Simulation summary

| Compound | Space group | Method | Result |
|---|---|---|---|
| Sc4Bi3Te | Cmmm | r2SCAN+rVV10 | elastic stiffness C11 116 GPa; elastic stiffness C12 22.2 GPa; elastic stiffness C13 61.8 GPa; elastic stiffness C22 156 GPa; elastic stiffness C23 22.5 GPa; elastic stiffness C33 116 GPa |
| Cs6AuH3Br2 | C2/m | r2SCAN+rVV10 | E_f -0.8 eV per atom |
| PbGaTaO5 | C2/c | DFT-r2SCAN | energy spacing of the two uppermost valence bands 0.89 eV |
| Ba2Mo2N5 | C2/m | DFT-r2SCAN | compression modulus 95 GPa |
| BaFeRuP2 | I-4m2 | DFT-r2SCAN | shear modulus 43.8 GPa; elastic modulus (E) 111 GPa; Poisson's ratio 0.27; mass per unit volume 6.10 g/cm³; bulk modulus −V(∂P/∂V) 80.8 GPa; universal elastic anisotropy (A_U) 0.30 |
| K3AgU2S6 | C2/m | r2SCAN+rVV10 | EFG tensor eigenvalue V_zz for Ag 2.87 ×10²¹ V/m²; (V_xx − V_yy)/V_zz at the Ag site 0.35 |
| Y8AsTe4Se3 | R-3m | r2SCAN+rVV10 | reflectance at 450 nm 18 %; reflectance at 550 nm 28 %; reflectance at 633 nm 47 %; reflectance at 650 nm 51 % |
| HfTi5Ga6 | Immm | DFT-r2SCAN | E_f -0.5 eV per atom |
| khibinskite (K2ZrSi2O7) | - | DFT-r2SCAN | E_f -3.1 eV per atom |
| TlBa2YF8 | I-4m2 | DFT-HSE06 | calculated minimum direct energy gap 6.01 eV; calculated fundamental gap including spin–orbit effects 5.67 eV; calculated spin-orbit-corrected direct band-gap energy 5.82 eV |
| C6H12BO4N2Br | P1 | r2SCAN+rVV10 shifted to the HSE06 gap | real part of the refractive index at 589 nm with the electric field 34° off the b axis 1.55; refractive index at 589 nm for light polarized at 35° to a 1.57; RI at 589 nm (50° from the c axis) 1.69 |
| NaCu2TaSe4 | P-42m | r2SCAN+rVV10 | electron band mass 1.00 m_e |